Simulation summary

According to HSE06 hybrid DFT, Fr9Bi2Sb (space group No. 71) (ε_biax = -2.25% in the (010) plane) has a calculated E_gap of 0.16 eV.
At the MACE-MPA-0 (machine-learned potential) level, Mn2Nb2Cr3Ru (space group No. 47) shows a GH of 81.23 GPa, an aggregate Young's modulus Y (VRH) of 215.2 GPa, a Poisson's ratio (Hill) of 0.325, a longitudinal acoustic velocity (polycrystalline average) of 6.223 km s⁻¹, an isotropic aggregate VS of 3.169 km s⁻¹ and a Debye characteristic temperature from elastic data of 436.7 K.